Calculated properties

With vdW-DF-cx, we obtain for a freestanding sheet of SSeW an E_vac − E_CBM of 4.0 eV. Calculations on the (110) surface of AlGaIn2Se6 (space group C2/c, #15) (8.7 Å film) with HLE16 yield an E_vac − E_CBM of 5.4 eV.